Calculated properties

formula & space group & system & functional & result \\
\hline
NbGaGe & Cmcm & (131) surface & the study of adsorption in HSE06+D4 (starting from r²SCAN's structures) & ΔE_N* (HSE06+D4) -0.95 eV \\
Ti2Ni2In & P42/mnm & (100) surface & the study of adsorption in HSE06+D4 (starting from r²SCAN's structures) & ΔE_N* (HSE06+D4) -2.35 eV; ΔE_O* (HSE06+D4) -2.81 eV; nitrogen adsorption energy minus oxygen adsorption energy using HSE06 with the D4 dispersion correction 0.465 eV \\
CeNiRh2B & P4mm, No. 99 & (1 1 1) surface, slab: large & the study of adsorption in HSE06+D4 (starting from r²SCAN's structures) & ΔE_N* (HSE06+D4) -2.01 eV \\
cubic Laves phase HfW2 & - & (1 1 0) surface & the study of adsorption in HSE06+D4 (starting from r²SCAN's structures) & ΔE_N* (HSE06+D4) -3.60 eV; ΔE_O* (HSE06+D4) -3.18 eV; nitrogen adsorption energy minus oxygen adsorption energy using HSE06 with the D4 dispersion correction -0.423 eV \\
B2 NiGa & Pm-3m & (110) surface, slab: large & the study of adsorption in HSE06+D4 (starting from r²SCAN's structures) & ΔE_N* (HSE06+D4) 0.93 eV; ΔE_O* (HSE06+D4) 0.74 eV; nitrogen adsorption energy minus oxygen adsorption energy using HSE06 with the D4 dispersion correction 0.194 eV \\